Within r²SCAN, Al6N3P2As (Pm) is found to have a mean distance from Al to its nearest neighbour of 1.940 Å.